Simulation summary

According to SevenNet-l3i5+D3(BJ) (machine-learned potential), ordered Sn1.5Ge1.5N4 (Pm) (under biaxial strain of +1.5% in the (100) plane) has an energy relative to the unstrained cell of 2.783 meV/atom and a mean in-plane stress, positive in tension of 2.098 GPa.
According to WC, HgGeO3 (R32) ((0001) biaxial strain, ε∥ = -3%, ε⊥ = 0) has an energy relative to the unstrained cell of 33.01 meV/atom and a mean in-plane stress, positive in tension of -16.06 GPa.
According to r2SCAN meta-GGA, Li6MgCl8 (Fm-3m) (-2.25% biaxial strain in the (110) plane) has an energy relative to the unstrained cell of 4.253 meV/atom and a mean in-plane stress, positive in tension of -1.660 GPa.
According to MACE-MPA-0 (machine-learned potential), MnFeNi (Imm2) (under biaxial strain of -2.4% in the (001) plane) has an energy relative to the unstrained cell of 12.47 meV/atom and a mean in-plane stress, positive in tension of -7.737 GPa.